DFT results

Si(100)-(2×1), with one NH2 and one H on each dimer, and every NH2 on the same side of the row, band of the antisymmetric N-H stretch of NH2 bonded to Si (4 modes per cell), 1.2 nm² cell
functional: r2SCAN+rVV10
ω_harm (intensity-weighted mean): 3567 cm⁻¹
band position with Morse anharmonic correction: 3408 cm⁻¹
harmonic band position after H → D exchange: 2628 cm⁻¹

GaN, Ga-site Hg (HgGa), total magnetization (μB): 1 for q = 0, 0 for q = -1
functional: HISS
remark: from an extrapolated curve; such barriers missed their lab check, and real ones can be far lower
classical hole-capture energy barrier from the crossing of the configuration-coordinate curves, initial charge -1: 0.16 eV

β-ZrF4(100) with one added ZrF4 unit, ligand transfer F* + Hacac → acac* + HF, which hands acac to the added Zr atom (originally bonded to 6 F), 1.54 nm² cell
functional: rev-vdW-DF2//r2SCAN+rVV10
remark: not checked against measurements; a surface atom is also pulled from its site
energy of reaction between the separated reactants and the separated products: -0.59 eV
final-state energy before desorption, relative to the separated reactants: -1.18 eV
product desorption energy: 0.59 eV

clean (0001) facet of α-Al2O3, reaction Al* + BF3(g) → [1 B in Al's place]* + AlF3(g) at a top Al atom (originally bonded to 3 O), 1.37 nm² slab cell
functional: RPBE//r2SCAN+rVV10
remark: not checked against measurements
ΔE of the conversion reaction: -0.88 eV

α-SnO (space group P4/nmm), Sn-site Ge (GeSn)
functional: r2SCAN+rVV10 with HSE06 band edges
remark: this method missed its lab check
only thermodynamically stable charge state: 0.00 e

amorphous InGaZnO4 with 6.9 OH per nm², N atom (bonded to 2 C and Sn) of intact adsorbed Sn(NMe2)4, coverage 0.86 per nm²
functional: HSE06 ΔSCF on r2SCAN+rVV10 geometries
remark: its lab check passed, but had no case like this; one small patch, and a learned potential made the glass; the surface is metastable, as it has a lower form; at best metastable, as a reacted form is lower
binding energy E_b of the nitrogen 1s level with respect to the vacuum level of the surface without adsorbates (calibrated to one measured line): 403.16 eV

Al(C2H5)Cl2 on Al-terminated gamma-TiAl(110)
functional: rev-vdW-DF2
d_min(Al–Ti), adsorbate Al to surface Ti: 2.82 angstrom
shortest Al-Al bond length at the adsorbate/surface interface: 2.91 angstrom
d_min(Cl–Al), adsorbate Cl to surface Al: 2.35 angstrom
aluminum–carbon bond length in the adsorbate: 1.99 angstrom
d(C–C) in the adsorbate: 1.53 angstrom
aluminum–chlorine bond length in the adsorbate: 2.40 angstrom

methylated a-SiO2 (SiOCH model) with 2.8 Si-CH3 and 1.4 OH per nm², reaction OH* + pyrrole → NC4H4* + H2O, in-plane cell area 1.45 nm²
functional: optB88-vdW//r2SCAN+rVV10
remark: not checked against measurements; one patch of a glass that a learned potential made; the slab may have a lower form
reaction energy to the adsorbed products, relative to the separated reactants: -0.11 eV
E(separated products) − E(separated reactants): 0.28 eV
desorption energy of the gaseous by-product: 0.40 eV

O-covered TiN(100) at a coverage of 1.4 O atoms/nm², starting from the clean surface, reaction O(g) → O(surface), 0.71 nm² slab cell
functional: r2SCAN+rVV10
remark: not checked against measurements; a rebuilt layer, which a real surface needn't reach
coverage-averaged reaction energy, 0 → this coverage: -6.10 eV

substitutional N_O defect at the (010) 180° domain wall of Pca2_1 HfO2, tetragonal order parameter of equal sign on both sides, polar layers in registry, charge q = -1, defect at (0.25, 0.25, 0.25) referred to the nonpolar parent cell, O site (CN 4), 53 Å² of wall per defect, wall moves by O shifting within its tetrahedral cation cage
functional: r2SCAN on r2SCAN+rVV10 geometries
remark: not checked against measurements
E_b of the pristine domain wall (same wall area): 0.282 eV

isolated system of one neutral yttrium atom and one neutral bismuth atom, zero of energy at infinitely separated atoms, lowest electronic state obtained
functional: scalar-relativistic PBE0
remark: not checked against measurements; lacks spin-orbit coupling, which matters here
pair interaction energy at an interatomic distance of 1.8 Å: 13.40 eV
pair interaction energy at an interatomic distance of 2 Å: 4.934 eV
pair interaction energy at an interatomic distance of 2.2 Å: 0.617 eV
pair interaction energy at an interatomic distance of 2.4 Å: -1.348 eV
pair interaction energy at an interatomic distance of 2.6 Å: -1.994 eV

a 3-atom Sb cluster on graphene, unreacted with the surface
functional: PBEsol
remark: the same calculation in r2SCAN+rVV10 missed its lab check
energy of the heaped or upright form less the flat-lying form: 0.05 eV

wurtzite AlN carrying Zn on the cation sublattice at 4.17% site occupancy and O on the anion sublattice at 4.17% site occupancy, fully relaxed, single Al46Zn2N46O2 SQS, single domain
functional: r2SCAN
remark: not checked against measurements
second-order elastic constant C11: 393 GPa
second-order elastic constant C12: 135 GPa
second-order elastic constant C13: 105 GPa
second-order elastic constant C33: 377 GPa
second-order elastic constant C44: 118 GPa

gaseous Hf(NHSi(OSiH3)3)Cl3
functional: ωB97X-D3(BJ)
electric dipole moment: 3.83 D

formation of [MoO2(C6H6O7)(OH)]⁻ and H2O from [MoO3(OH)]⁻ and C6H8O7 in aqueous media, ligand, in any protonation state: citrate
functional: r2SCAN-D4/SMD//B3LYP-D4 with no outer waters
remark: not checked against measurements, and ωB97M-V/SMD's mean absolute error on binding constants is 8.1 log units
log K_eq at 25 °C: 7.8

bare W(110), tetrakis(ethylmethylamido)hafnium adsorbed on a full inhibitor layer of trimethoxy(propyl)silane (bound by Si(nPr)(OMe)3 → SiC5H13O2* + CH2O* + ½ H2; 2.0 per nm²), 1.48 nm² cell
functional: transition-state theory on r2SCAN+rVV10
remark: not checked against measurements; with estimated vibrations
Arrhenius activation energy of molecular desorption at 250 °C: 0.88 eV
log10 of the frequency factor for molecular desorption in s⁻¹ at 250 °C: 20.4
log10 of the molecular desorption rate constant in s⁻¹ at 150 °C: 9.9
log10 of the molecular desorption rate constant in s⁻¹ at 250 °C: 11.9